First-principles data

- GaInLaCa in #216: rVV10 theoretical energy gap 0.0 eV
- Cu2PdSc2, (110) thin film, ca. 12 Å thick, in the ordered crystal's own setting, outermost Cu sites occupied by Ag: GGA-PBEsol theoretical energy gap 0.0 eV
- Ti2NbTe6 in #12: r2SCAN+SOC theoretical energy gap 0.0 eV
- AlZn5Cu6 in #65: HSE06 hybrid DFT theoretical energy gap 0.0 eV
- Ca3Sr4, (110) thin film, slab thickness ca. 10 Å, Miller indices {110} referred to the underlying cubic lattice: DFT-LDA theoretical energy gap 0.0 eV
- ordered Cd0.25Zn0.75S0.75Te0.25(010) slab in #8, t_film = 4.0 Å: HSE06 hybrid DFT theoretical energy gap 3.7 eV
- InLuBa2O5 in #8: HSE06 hybrid DFT theoretical energy gap 4.1 eV
- TaV5C4 in C2/m, (100) surface, 6.1 Å film: HSE06 hybrid DFT theoretical energy gap 0.0 eV